Calculated properties

Mg2Zn3CdS2Se4 (space group P1) / r2SCAN meta-GGA / harmonic mean of the directional hole effective masses: 0.468 m₀ / highest phonon frequency at q = 0 for the cell used in the calculation: 349.9 1/cm / enthalpy of mixing ΔH_mix from the Cmc21 end members MgCd2SSe2 and MgZn2SSe2: 4.003 meV per atom
InGa2PAs2 (space group Cm) / DFT (PBEsol) / harmonic mean of the directional hole effective masses: 0.070 m₀ / Voigt–Reuss–Hill shear modulus: 38.80 GPa / isotropic Young's modulus in the Voigt–Reuss–Hill (VRH) scheme: 97.83 GPa / isotropic Poisson ratio (VRH): 0.261 / empirically predicted hardness HV: 5.858 GPa
Ca2AuP (space group Fm-3m) / vdW-DF3-opt2 / harmonic mean of the directional hole effective masses: 0.091 m₀ / Voigt–Reuss–Hill shear modulus: 34.37 GPa / isotropic Young's modulus in the Voigt–Reuss–Hill (VRH) scheme: 86.56 GPa / single-crystal elastic constant C11: 132.6 GPa / single-crystal elastic constant C12: 23.60 GPa
Rb2CsTcO4 (space group I-4) / DFT (PBEsol) (remark: doubtful) / harmonic mean of the directional hole effective masses: 4.914 m₀
Zr2SSe3 (space group P-1) / r2SCAN+rVV10 / harmonic mean of the directional hole effective masses: 0.310 m₀
AlB4P4Sb (space group I-4) / DFT (PBEsol) / harmonic mean of the directional hole effective masses: 0.391 m₀ / Voigt–Reuss–Hill shear modulus: 103.1 GPa / isotropic Young's modulus in the Voigt–Reuss–Hill (VRH) scheme: 246.0 GPa / single-crystal elastic constant C11: 251.5 GPa / single-crystal elastic constant C12: 62.05 GPa
SrAg2S2 (space group I41/amd) / MS-PBEl / harmonic mean of the directional hole effective masses: 0.518 m₀
LuH2Se2Cl (space group P21/m) / DFT (PBEsol) (remark: doubtful) / harmonic mean of the directional hole effective masses: 0.546 m₀
CdZn2SSe2 (space group I-4m2) / mBEEF / harmonic mean of the directional hole effective masses: 0.348 m₀
MgCd2HgSe4 (space group Pmm2) / r2SCAN meta-GGA (remark: doubtful) / harmonic mean of the directional hole effective masses: 0.265 m₀
LiAgAl2S4 (space group I-42m) / LAK (remark: doubtful) / harmonic mean of the directional hole effective masses: 1.470 m₀
InAsO4 (space group Cmmm) / TASK / harmonic mean of the directional hole effective masses: 1.551 m₀
Cd2HgZnSe3S (space group Pmm2) / GLLB-SC (remark: doubtful) / harmonic mean of the directional hole effective masses: 0.211 m₀
BaAl2PbO6 (space group R-3) / r2SCAN meta-GGA / harmonic mean of the directional hole effective masses: 1.599 m₀
InSbO3 (space group R3m) / LMBJ / harmonic mean of the directional hole effective masses: 2.442 m₀
Ga2AlBAs4 (space group P3m1) / r2SCAN meta-GGA (remark: doubtful: the gap is so narrow that the bands may be inverted) / harmonic mean of the directional hole effective masses: 0.153 m₀
NaLi2H3I2ClBr3 (space group P1) / PBEsol+D3 (remark: doubtful) / harmonic mean of the directional hole effective masses: 3.609 m₀
K2Al2P2S (space group C2/m) / DFT (PBEsol) / harmonic mean of the directional hole effective masses: 0.521 m₀ / Voigt–Reuss–Hill shear modulus: 21.48 GPa / isotropic Young's modulus in the Voigt–Reuss–Hill (VRH) scheme: 53.65 GPa / isotropic Poisson ratio (VRH): 0.249 / longitudinal wave velocity of the polycrystalline aggregate: 5.366 km s⁻¹
Ba2SiF8 (space group C2/m) / SCAN+rVV10 (remark: doubtful) / harmonic mean of the directional hole effective masses: 2.634 m₀
Li3MoS3F3 (space group R3) / optB88-vdW / harmonic mean of the directional hole effective masses: 0.392 m₀
Be3Cd5S8 (space group R3m) / r2SCAN meta-GGA / harmonic mean of the directional hole effective masses: 0.515 m₀
Li2TlPO4 (space group I-42m) / HLE16 (remark: doubtful) / harmonic mean of the directional hole effective masses: 1.082 m₀
AsSeCl (space group P3m1) / rVV10 / harmonic mean of the directional hole effective masses: 0.736 m₀ / Voigt–Reuss–Hill shear modulus: 18.88 GPa / isotropic Young's modulus in the Voigt–Reuss–Hill (VRH) scheme: 47.73 GPa / single-crystal elastic constant C11: 84.16 GPa / single-crystal elastic constant C12: 24.39 GPa
RbK3O2 (space group P-4m2) / r2SCAN meta-GGA / harmonic mean of the directional hole effective masses: 3.561 m₀
SnHfO3 (space group P21/m) / r2SCAN meta-GGA / harmonic mean of the directional hole effective masses: 1.101 m₀
Al4S4IClBr2 (space group P1) / rVV10 (remark: doubtful) / harmonic mean of the directional hole effective masses: 1.330 m₀
MgAsO3 (space group R-3) / DFT (PBEsol) / harmonic mean of the directional hole effective masses: 2.078 m₀ / Voigt–Reuss–Hill shear modulus: 90.11 GPa / isotropic Young's modulus in the Voigt–Reuss–Hill (VRH) scheme: 228.7 GPa / single-crystal elastic constant C11: 300.7 GPa / single-crystal elastic constant C12: 114.6 GPa
Ba2ScBiO6 (space group Fm-3m) / DFT (PBEsol) (remark: doubtful) / harmonic mean of the directional hole effective masses: 1.123 m₀
KPbF3 (space group Pmmn) / rev-vdW-DF2 (remark: doubtful) / harmonic mean of the directional hole effective masses: 2.800 m₀
Mg2SnSiAs4 (space group I-4) / LAK / harmonic mean of the directional hole effective masses: 0.328 m₀
Cu2CdSiS2TeSe (space group P1) / r2SCAN meta-GGA (remark: doubtful) / harmonic mean of the directional hole effective masses: 0.410 m₀
SrInO6I (space group P312) / DFT-LDA / harmonic mean of the directional hole effective masses: 4.508 m₀